MACE-MPA-0 (machine-learned potential) run on Ag1 Bi1 Cl1 P1, 2D form, -1% equibiaxial in-plane strain (remark: without LO-TO splitting) finished: highest optical phonon frequency at Γ = 248 cm⁻¹